DFT results

Within r2SCAN, RuNb5 (No. 65) is found to have an energy of formation of -0.18 eV per atom.
Within r2SCAN+rVV10 shifted to the HSE06 gap, C9H9ClO (Fdd2) is found to have a refractive index at 589 nm (along a) of 1.77, a refractive index at 589 nm (along b) of 1.97 and a refractive index at 589 nm (along c) of 1.62.
Within r2SCAN, FrRhF4 (C2/c) is found to have a mean Bader basin volume (Fr) of 34.7 Å³, a mean Bader basin volume (Rh) of 12.3 Å³ and a mean Bader basin volume (F) of 13.8 Å³.
C9H18N4O6 (P1) was studied in r2SCAN+rVV10, where its elastic constant (C45) equals -2.5 GPa, its elastic constant (C46) equals -1.0 GPa and its elastic constant (C56) equals 2.7 GPa.
Au3Pd4Sb2 (No. 12) was studied in r2SCAN, where its nearest neighbours (Au–Au) equals 2.71 Å, its nearest neighbours (Pd–Sb) equals 2.72 Å and its nearest neighbours (Pd–Au) equals 2.85 Å.
Within HSE06, TcPdBr6 (No. 12) is found to have a calculated least direct gap of 1.77 eV.
Within r2SCAN+U, Ni2Ba2FrF9 (No. 160) is found to have a net moment of 0.00 μB per atom.
Cd2Cs3Cl4F3 (No. 44) was studied in r2SCAN+rVV10, where its electron density of states mass equals 0.49 m_e, its effective density of conduction states at 300 K equals 8.5e+18 per cm³, its distance to the next conduction band equals 0.85 eV, its hole mass equals 1.8 m_e, its hole density of states mass equals 3.5 m_e and its effective density of valence states at 300 K equals 1.6e+20 per cm³.
Ag2BiAsS4 (Imma) was studied in r2SCAN, where its energy of formation equals -0.16 eV per atom.
Tl2MnF5·H2O (No. 63) was studied in HSE06, where its calculated least direct gap equals 3.38 eV and its calculated band gap with spin-orbit coupling equals 3.36 eV.
Ga3Zn3Ag (No. 176) was studied in r2SCAN, where its reflectance (450 nm) equals 88 %, its reflectance (550 nm) equals 88 %, its reflectance (633 nm) equals 88 % and its reflectance (650 nm) equals 88 %.
Within r2SCAN, La2TiIr4Si3 (P-4m2) is found to have a permittivity at 633 nm (ε1) of 11 and a permittivity at 633 nm (ε2) of 15.
FeAsSe (No. 4) was studied in r2SCAN with spin–orbit coupling, where its r2SCAN gap with the coupling equals 0.79 eV. In the lab, FeAsSe (arsenopyrite type, P21/c) shows a band gap of 0.6 eV (ceramic, thermal gap, from data at 600-900 K, resistivity versus temperature).
Sn3Pd5Ca2 (No. 36) was studied in r2SCAN, where its calculated band gap equals 0.00 eV.
Within r2SCAN, La2PtAg (P21/m) is found to have a colour CIELAB (L*) of 74, a colour CIELAB (a*) of 4, a colour CIELAB (b*) of 7 and a colour CIELAB (C*) of 8.
Ag5Pd6S (No. 71) was studied in r2SCAN, where its electrons per atom (filled shells, Pd 4d) equals 9.4, its band centre from the Fermi level (filled shells, Pd 4d) equals -2.45 eV, its electrons per atom (filled shells, Ag 4d) equals 9.9, its band centre from the Fermi level (filled shells, Ag 4d) equals -4.33 eV, its electrons per atom (filled shells, S 3p) equals 4.3 and its band centre from the Fermi level (filled shells, S 3p) equals -5.92 eV.
Within r2SCAN, RhPt (P4/mmm) is found to have a shear modulus of 115 GPa, a Young's modulus of 303 GPa, a Poisson ratio of 0.32, a density of 17.1 g/cm³, a hydrostatic bulk modulus of 279 GPa and a universal anisotropy index of 0.20.
Co5CuS8 (No. 216) was studied in r2SCAN, where its interband ε2 (0.5 eV) equals 23, its interband ε2 (0.75 eV) equals 18, its interband ε2 (1 eV) equals 21, its interband ε2 (1.25 eV) equals 12, its interband ε2 (1.5 eV) equals 11 and its interband ε2 (2 eV) equals 13.
Within r2SCAN shifted to the HSE06 gap, PaLiPN (No. 129) is found to have a calculated onset above band gap of 0.28 eV, an onset of direct absorption at 10 per μm of 1.66 eV, a direct absorption at 589 nm of 39 per μm and an efficiency of an ideal solar cell 0.5 μm thick by direct absorption of 13.5 %.
GaAuPd2 (No. 123) was studied in r2SCAN, where its mean Bader charge (Pd) equals -0.18 e, its mean Bader charge (Au) equals -0.36 e and its mean Bader charge (Ga) equals 0.73 e.
AlCr5 (No. 65) was studied in r2SCAN shifted to the HSE06 gap, where its calculated onset above band gap equals 0.34 eV, its onset of direct absorption at 10 per μm equals 0.81 eV, its direct absorption at 589 nm equals 55 per μm and its efficiency of an ideal solar cell 0.5 μm thick by direct absorption equals 0.1 %.
VBeCsTe3 (No. 11) was studied in r2SCAN+rVV10, where its field gradient Vzz (Cs) equals -6.58 ×10²¹ V/m², its field gradient's asymmetry (Cs) equals 0.94, its quadrupole coupling size (Cs) equals 0.546 MHz, its highest NQR line (Cs) equals 0.106 MHz, its field gradient Vzz (Be) equals -0.171 ×10²¹ V/m² and its field gradient's asymmetry (Be) equals 0.04.
Within r2SCAN+rVV10, InCs2SbI6 (No. 148) is found to have a quadrupole coupling size (In) of 8.90 MHz, a highest NQR line (In) of 1.48 MHz, a field gradient Vzz (I) of 45.6 ×10²¹ V/m², a field gradient's asymmetry (I) of 0.01, a quadrupole coupling size (I) of 759 MHz and a highest NQR line (I) of 228 MHz.
Within r2SCAN, In2AsSe (No. 166) is found to have a states at the Fermi level per eV per atom of its element (In 5s) of 0.15, a states at the Fermi level per eV per atom of its element (In 5p) of 0.094, a states at the Fermi level per eV per atom of its element (As 4s) of 0.012, a states at the Fermi level per eV per atom of its element (As 4p) of 0.14 and a states at the Fermi level per eV per atom of its element (Se 4p) of 0.099.
Within r2SCAN+rVV10 shifted to the HSE06 gap, C10H10O2S2 (No. 4) is found to have a refractive index at 589 nm (at 35° from c) of 1.85, a refractive index at 589 nm (along b) of 1.85 and a refractive index at 589 nm (at 43° from a) of 2.00.
Within r2SCAN, Co3Tb2Ge5 (No. 72) is found to have a volume of 16.1 Å³ per atom.
RhAgSe2 (No. 194) was studied in HSE06, where its calculated band gap equals 0.88 eV.
BaNd2CoS5 (I4/mcm) was studied in HSE06 (remark: 4f levels left out), where its calculated least direct gap equals 2.26 eV.
Within r2SCAN, ScZr6N8 (Fm-3m) is found to have an interband ε2 (3 eV) of 6.9 and an interband ε2 (5 eV) of 5.2.
Within r2SCAN+rVV10, SnPO3F (tin(II) monofluorophosphate) (No. 14) is found to have a shear modulus of 21.2 GPa, a Young's modulus of 50.0 GPa, a Poisson ratio of 0.18, a density of 4.14 g/cm³, a hydrostatic bulk modulus of 22.9 GPa and a universal anisotropy index of 0.90.
Within r2SCAN with spin–orbit coupling, UPbCa2S6 (No. 146) is found to have a valence spin splitting of 12 meV, a valence spin splitting coefficient α of 0.30 eV Å, a conduction spin splitting of 56 meV and a conduction spin splitting coefficient α of 0.25 eV Å.
Within r2SCAN+rVV10, C14H13ClN2PdS (No. 2) is found to have a hole mass (at 10° from [1−10]) of 3.4 m_e, a hole mass (at 2° from [110]) of 14 m_e and a hole mass (at 3° from the normal to the ab plane) of 35 m_e.